Calculations on a neutral arsenic antisite on the aluminum site (site 5 of 5) in Al5As5InSb (Pm) (24-atom cell, μi = μi(pure element)) with r2SCAN meta-GGA yield a formation energy of 2.51 eV.